Calculations on the (11-20) face of Au1 Cu3 O1 S1 (R3m) (9.8 Å thick) with DFT-HSE06 yield an electron affinity of 4.09 eV. With LAK, we obtain for a Pb dopant on an Al site (PbAl) (site 1 of 2) in Al2 As3 In1 (P3m1) (-1% equibiaxial strain in (0001) ∥ cubic {111}, replacing 1 in every 8) (remark: doubtful: it includes the strain energy of another functional's geometry) a substitution energy of 2.26 eV.